DFT results

MgSn2Se3 in C2/m, Imm2 order by vdW-DF-cx (remark: doubtful: it includes the strain energy of another functional's geometry) → energy relative to the ordered Immm structure 0.107 meV per atom
Mg8SSe7 in P3m1, -4.5% biaxial strain in the (0001) plane, other dimensions held by DFT-HSE06 → computed minimum direct band gap 3.964 eV, directional harmonic mean hole mass ⟨1/m_h*⟩⁻¹ 0.732 m0, elastic strain energy 42.70 meV per atom, average in-plane stress (σ_xx + σ_yy)/2 (tensile > 0) -6.370 GPa